vdW-DF-cx gives a trigonal Al<sub>3</sub>BN<sub>2</sub>P<sub>2</sub>(11-20) slab (space group P3m1) (6.6 Å thick) a computed bandgap of 1.6 eV.
HSEsol predicts that a tetragonal CsNaPo(100) slab (space group P4/nmm) (13.4 Å thick) has a computed bandgap of 1.9 eV.
HSE06 hybrid DFT predicts that a monoclinic ordered In<sub>0.5</sub>Al<sub>0.5</sub>P<sub>0.5</sub>As<sub>0.5</sub>(010) slab (space group Cm) (8.2 Å thick) has a computed bandgap of 2.0 eV.
MS0 predicts that an orthorhombic ZrAsS(100) slab (space group Immm) (3.6 Å thick) has a computed bandgap of 0.0 eV.
HSE06 hybrid DFT gives orthorhombic ordered Hg<sub>0.5</sub>Zn<sub>0.5</sub>S<sub>0.5</sub>Se<sub>0.5</sub> (space group P222<sub>1</sub>) a computed bandgap of 1.1 eV.
r2SCAN meta-GGA predicts that the (110) surface of YSc2InN4 (space group Imma) (4.6 Å film) has a computed bandgap of 1.5 eV.
GGA-PBEsol gives an orthorhombic ordered Sr<sub>0.5</sub>Ca<sub>0.5</sub>Ga(010) slab (space group Amm2) (8.2 Å thick) a computed bandgap of 0.0 eV.
GGA-PBEsol predicts that an orthorhombic Ir<sub>3</sub>CoSi<sub>2</sub>(110) slab (space group Pmc2<sub>1</sub>) (3.5 Å thick) has a computed bandgap of 0.0 eV.